Simulation summary

## cubic MgPt6Ag (Fm-3m, #225)
rSCAN results
formation energy per atom: -0.30 eV/atom

## CaThI6 (C2/m)
PET-MAD-S 1.6+D3(BJ) (machine-learned potential) results
formation energy per atom: -1.84 eV/atom

## tetragonal MgGeAs2 (I-42d, #122)
MACE-MPA-0 (machine-learned potential) results
formation energy per atom: -0.27 eV/atom

## Sn2GeSi (Cm)
LDA results
formation energy per atom: 0.16 eV/atom

## monoclinic LuAlBr6 (C2, #5)
PET-OMat-S+D3(BJ) (machine-learned potential) results
formation energy per atom: -1.76 eV/atom

## Zn2HgSe2Te (Cm)
LDA results
formation energy per atom: -0.40 eV/atom

## orthorhombic La2PdIrIn4 (Amm2, #38)
MACE-MPA-0 (machine-learned potential) results
formation energy per atom: -0.64 eV/atom

## tetragonal In6ZnGeN8 (P-42m, #111)
vdW-DF-C09 results
remark: doubtful: it includes the strain energy of another functional's geometry
formation energy per atom: -0.19 eV/atom

## tetragonal SnHg2ZnS4 (I-42m, #121)
WC results
remark: doubtful: it includes the strain energy of another functional's geometry
formation energy per atom: -0.32 eV/atom

## NaCaMgInBr6 (R3)
r2SCAN results
formation energy per atom: -1.78 eV/atom

## SrSn3Te3Se (Amm2)
r2SCAN results
formation energy per atom: -0.72 eV/atom

## Ga3AsSb2 (P-4m2)
HSE06 results
remark: doubtful: it includes the strain energy of another functional's geometry
formation energy per atom: -0.29 eV/atom